Calculated properties

When C25H23NSe (C2) is calculated with HSE06+D3(BJ), the computed band gap is 2.6 eV.

When trigonal ordered Mg<sub>2</sub>Zn<sub>0.5</sub>Hg<sub>0.5</sub>As<sub>2</sub> (P3m1, no. 156) (ε_[0001] = -3%, uniaxial) is calculated with HSE, the computed band gap is 0.6 eV.

We ran GGA-PBEsol on tetragonal Ni<sub>2</sub>Ir<sub>3</sub> (I4/mmm, no. 139) (with the lattice vectors of Ir<sub>3</sub>Rh<sub>2</sub>) and found that its computed band gap is 0.0 eV.

When Fe₂UP₂ (P4/nmm) (+0.5% equibiaxial strain in (001)) is calculated with GGA-PBEsol, the computed band gap is 0.0 eV.

When TbFe4Au (F-43m) is calculated with PBEsol+SOC, the computed band gap is 0.0 eV.

When monoclinic SbP (antimony phosphide) (C2/m, no. 12) (at 1 GPa) is calculated with HSE, the computed band gap is 0.0 eV.

We ran HSE06+D3 on orthorhombic C<sub>2</sub>N<sub>2</sub>O (Cmce, no. 64) and found that its computed band gap is 6.5 eV.

We ran HISS on orthorhombic AuIrHf (Cmcm, no. 63) and found that its computed band gap is 0.0 eV.

We ran HSE on chalcopyrite CuBSe2 (I-42d) (-1.5% biaxial strain in the (001) plane) and found that its computed band gap is 2.5 eV.

When orthorhombic Zn<sub>2</sub>Pb<sub>4</sub>MgTe<sub>7</sub> (Imm2, no. 44) (with the lattice vectors of MgCd<sub>4</sub>Zn<sub>2</sub>Te<sub>7</sub>) is calculated with HSE, the computed band gap is 0.5 eV.

When trigonal Ti<sub>3</sub>SbO<sub>2</sub> (P-3m1, no. 164) (at 12 GPa) is calculated with PBEsol+DMFT, the computed band gap is 0.0 eV.

When Rb2AuRhF6 (Fm-3m) (on the lattice of Rb2AgRhF6) is calculated with AM05, the computed band gap is 0.3 eV.

When monoclinic Zn<sub>3</sub>LiKO<sub>4</sub> (Cm, no. 8) (+1.5% biaxial strain parallel to (001), zero out-of-plane strain) is calculated with GGA-PBEsol, the computed band gap is 1.5 eV.

When Sb4Te3 (R-3m) is calculated with HSE12, the computed band gap is 0.0 eV.

We ran HSE06+D3(BJ) on monoclinic PS (C2/m, no. 12) (with the lattice vectors of AsS) and found that its computed band gap is 0.5 eV.

When rhombohedral Sn<sub>4</sub>CaSe<sub>5</sub> (R-3m, no. 166) is calculated with HSE, the computed band gap is 0.2 eV.

We ran DD-r²SCANH on Mg2CuGaSe4 (I-4) (at 6 GPa) and found that its computed band gap is 2.9 eV.

We ran optB88-vdW on trigonal Sn<sub>3</sub>Pb<sub>3</sub>S<sub>2</sub>Se<sub>4</sub> (P-3m1, no. 164) and found that its computed band gap is 0.0 eV.

When unstrained Y2S3 (monoclinic, P21/m) is measured, the band gap is 2.58 eV. We ran r²SCAN-L on orthorhombic Y<sub>2</sub>S<sub>3</sub> (yttrium sulfide) (Fddd, no. 70) (+1% (001) biaxial strain) and found that its computed band gap is 2.1 eV.

We ran r²SCAN+D3(BJ) on cubic SnInSb (F-43m, no. 216) and found that its computed band gap is 0.0 eV.

When hexagonal Sc<sub>3</sub>O (P6<sub>3</sub>22, no. 182) (+1.5% (0001) biaxial strain) is calculated with GGA-PBEsol, the computed band gap is 0.0 eV.

Experimentally, unstrained Ta2O5 (phase not stated) has a band gap of 4.0 eV (approximate). We ran HSE on Ta2O5 (Cmmm) (+1.8% shear strain between [001] and [100]) and found that its computed band gap is 3.7 eV.

We ran GGA-PBEsol on AlHf2NbO8 (I-4m2) (-2.4% biaxial strain in the (001) plane, other dimensions held) and found that its computed band gap is 2.7 eV.

We ran rMS-RPBEl on SrPbCu2As2 (P-3m1) and found that its computed band gap is 0.0 eV.

We ran GGA-PBEsol on Zr3Pd2Si4 (C2/m) and found that its computed band gap is 0.0 eV.

When monoclinic SnMnS<sub>4</sub> (P2/m, no. 10) (AFM stacking of FM (010) layers) is calculated with rev-vdW-DF2, the computed band gap is 0.0 eV.

We ran GGA-PBEsol on tetragonal InPt<sub>9</sub>TiHf (I4/mmm, no. 139) (at 4 GPa) and found that its computed band gap is 0.0 eV.

We ran GW (G0W0 from r²SCAN) on monoclinic Cs<sub>6</sub>H<sub>4</sub>ClF (C2/m, no. 12) and found that its computed band gap is 5.1 eV.

In the lab, unstrained Bi2Te3 (R-3m) shows a band gap of 0.15 eV (0 K). When orthorhombic Bi<sub>2</sub>Te<sub>3</sub> (bismuth telluride) (Fdd2, no. 43) (+2% (100) biaxial strain) is calculated with HSE12, the computed band gap is 0.8 eV.

We ran HSE on tetragonal Ag<sub>2</sub>LiMg<sub>3</sub> (P4/mmm, no. 123) and found that its computed band gap is 0.0 eV.

We ran BLYP on tetragonal GaFeTi (I4mm, no. 107) (with the lattice vectors of VFeGa) and found that its computed band gap is 0.0 eV.

We ran DD-r²SCANH on BiGaSO6 (P312) and found that its computed band gap is 4.4 eV.